Computed values

Q: What does AM05 give for NaTl-type LiIn?
A: The isotropic shear modulus is 13.6 GPa, the isotropic Young's modulus is 36.3 GPa, the isotropic Poisson's ratio is 0.336, the elastic constant C11 is 41.3 GPa, the elastic constant C12 is 34.7 GPa and the elastic constant C13 is 34.7 GPa.
In experiments on LiIn (Fd-3m), the C11 is 55.89 GPa (single crystal, 293 K, ultrasonic) and the C12 is 41.69 GPa (single crystal, 293 K, ultrasonic).

Q: What does r2SCAN meta-GGA give for Ba₂CuTeO₆ (space group C2/m, no. 12)?
A: The energy of formation is -2.00 eV per atom.